Calculated properties

According to r2SCAN on HSE06 geometries, a complex of tantalum replacing hafnium and carbon replacing oxygen (Ta<sub>Hf</sub>–C<sub>O</sub>) in HfO<sub>4</sub>Zr (Pc) (polar orthorhombic phase, Hf and Zr in alternate (001) planes, charge 0, spin 1/2, on the O site with 2 Hf and 1 Zr at a mean 2.11 Å, about C1 symmetry, nucleus: C with 1 Ta at 1.97 Å, 1 Hf at 2.23 Å and 1 Zr at 2.26 Å, part of the defect and with the most spin) (remark: this charge is never the stable one) has an integrated spin magnetization in the atom's Voronoi volume of 0.670 electrons. At the r2SCAN on HSE06 geometries level, Ir on Sn's site in rutile SnO2 (P42/mnm) (charge +2, spin 1/2, about D2h symmetry, nucleus: Sn with 6 O at 2.04 to 2.16 Å, 3.75 Å from the atom with the most spin, mean of 4 alike) shows an integrated spin magnetization in the atom's Voronoi volume of -0.001 electrons. According to DD-PBE0 on HSE06 geometries, calcium replacing silicon (Ca<sub>Si</sub>) in 4H-CSi (4H polytype, charge 0, spin 1, on the quasi-cubic site of Si, about Cs symmetry, nucleus: Si with 4 C at 1.87 to 1.89 Å, 4.49 Å from the atom with the most spin, mean of 2 alike) has an integrated spin magnetization in the atom's Voronoi volume of 0.009 electrons. At the PBEsol on HSE06 geometries level, a complex of oxygen at an interstitial site and phosphorus replacing germanium (O<sub>i</sub>–P<sub>Ge</sub>) in zinc blende GeSi (an ordered alloy, charge 0, spin 1/2, about Cs symmetry, nucleus: Si with 4 Ge at 2.40 to 2.41 Å, 5.98 Å from the atom with the most spin, mean of 2 alike) (remark: this charge is never the stable one; probably depends on the cell's size; sensitive to the k-mesh) shows an integrated spin magnetization in the atom's Voronoi volume of 0.016 electrons. According to r2SCAN on HSE06 geometries, a complex of tin replacing hafnium and niobium replacing hafnium (Sn<sub>Hf</sub>–Nb<sub>Hf</sub>) in monoclinic HfO<sub>2</sub> (charge 0, spin 1/2, about C1 symmetry, nucleus: Sn with 7 O at 2.03 to 2.36 Å, part of the defect, 3.4 Å from the atom with the most spin) has an integrated spin magnetization in the atom's Voronoi volume of 0.029 electrons. At the DD-PBE0 on HSE06 geometries level, Ca on Al's site next to Ca on Al's site in wurtzite AlN (P63mc) (charge +1, spin 3/2, about C1 symmetry, nucleus: Al with 4 N at 1.85 to 1.90 Å, 3.54 Å from the atom with the most spin) (remark: the ground state is unsure) shows an integrated spin magnetization in the atom's Voronoi volume of -0.006 electrons. At the HSE06 hybrid DFT level, a complex of germanium replacing lanthanum and aluminum replacing lanthanum (Ge<sub>La</sub>–Al<sub>La</sub>) in hexagonal La<sub>2</sub>O<sub>3</sub> (charge 0, spin 1/2, about C1 symmetry, nucleus: La with 7 O at 2.38 to 2.80 Å, 5.42 Å from the atom with the most spin) (remark: this charge is never the stable one) shows an integrated spin magnetization in the atom's Voronoi volume of 0.003 electrons, a p-projected spin magnetization within the atom's PAW sphere of 0.001 electrons and a d-orbital spin population in the atom's PAW sphere of 0.001 electrons. At the DD-PBE0 on HSE06 geometries level, a complex of magnesium replacing aluminum and lanthanum replacing aluminum (Mg<sub>Al</sub>–La<sub>Al</sub>) in alpha-Al<sub>2</sub>O<sub>3</sub> (R-3c) (charge 0, spin 1/2, about C1 symmetry, nucleus: Mg with 6 O at 1.89 to 2.27 Å, part of the defect, 2.27 Å from the atom with the most spin) shows an integrated spin magnetization in the atom's Voronoi volume of -0.005 electrons. At the r2SCAN on HSE06 geometries level, a complex of iron replacing gallium and fluorine replacing nitrogen (Fe<sub>Ga</sub>–F<sub>N</sub>) in alpha-GaN (charge +2, spin 5/2, about Cs symmetry, nucleus: F with 1 Fe at 2.10 Å and 3 Ga at 2.21 to 2.31 Å, part of the defect, 2.1 Å from the atom with the most spin) shows an integrated spin magnetization in the atom's Voronoi volume of 0.072 electrons. At the PBEsol on HSE06 geometries level, Si on N's site next to Ti on Si's site in beta-Si3N4 (P63/m) (charge +3, spin 1, on the N site with 3 Si at a mean 1.74 Å, about Cs symmetry, nucleus: Ti with 6 N at 2.47 to 2.61 Å and 3 Si at 2.71 to 2.80 Å, part of the defect and with the most spin) shows an integrated spin magnetization in the atom's Voronoi volume of 1.626 electrons. At the PBEsol on HSE06 geometries level, a complex of a substitutional selenium dopant and a substitutional boron dopant (Se<sub>Si</sub>–B<sub>Si</sub>) in diamond cubic Si (charge 0, spin 1/2, about Cs symmetry, nucleus: Se with 1 B at 2.38 Å and 3 Si at 2.51 to 2.54 Å, part of the defect, 2.53 Å from the atom with the most spin) (remark: probably depends on the cell's size) shows an integrated spin magnetization in the atom's Voronoi volume of 0.035 electrons. At the DD-PBE0 on HSE06 geometries level, a complex of interstitial oxygen and niobium replacing zirconium (O<sub>i</sub>–Nb<sub>Zr</sub>) in monoclinic O<sub>2</sub>Zr (charge -2, spin 1/2, about C1 symmetry, nucleus: Nb with 8 O at 2.04 to 2.39 Å, part of the defect and with the most spin) shows an integrated spin magnetization in the atom's Voronoi volume of 0.769 electrons. At the DD-PBE0 on HSE06 geometries level, a complex of potassium at an interstitial site and carbon replacing silicon (K<sub>i</sub>–C<sub>Si</sub>) in α-quartz O<sub>2</sub>Si (charge 0, spin 1/2, about C1 symmetry, nucleus: Si with 4 O at 1.60 to 1.62 Å, 2.86 Å from the atom with the most spin) shows an integrated spin magnetization in the atom's Voronoi volume of 0.015 electrons. At the PBEsol on HSE06 geometries level, a complex of sulfur replacing phosphorus and oxygen replacing phosphorus (S<sub>P</sub>–O<sub>P</sub>) in zinc blende GaP (F-43m) (charge +1, spin 1/2, about Cs symmetry, nucleus: Ga with 4 P at 2.35 to 2.36 Å, 3.93 Å from the atom with the most spin, mean of 2 alike) (remark: this charge is never the stable one) shows an integrated spin magnetization in the atom's Voronoi volume of 0.022 electrons. According to PBEsol on HSE06 geometries, a complex of hydrogen at an interstitial site and yttrium replacing zirconium (H<sub>i</sub>–Y<sub>Zr</sub>) in O<sub>4</sub>SiZr (I4<sub>1</sub>/amd) (charge -1, spin 1/2, about C1 symmetry, nucleus: Si with 4 O at 1.59 to 1.68 Å, 3.9 Å from the atom with the most spin) (remark: this charge is never the stable one) has an integrated spin magnetization in the atom's Voronoi volume of 0.001 electrons. According to PBEsol on HSE06 geometries, a complex of an oxygen-on-nitrogen antisite defect and aluminum replacing silicon (O<sub>N</sub>–Al<sub>Si</sub>) in N<sub>2</sub>OSi<sub>2</sub> (Cmc2<sub>1</sub>) (charge -1, spin 1/2, about C1 symmetry, nucleus: Si with 1 O at 1.62 Å and 2 N at 1.74 to 1.75 Å, with the most spin) (remark: this charge is never the stable one) has an integrated spin magnetization in the atom's Voronoi volume of 0.590 electrons.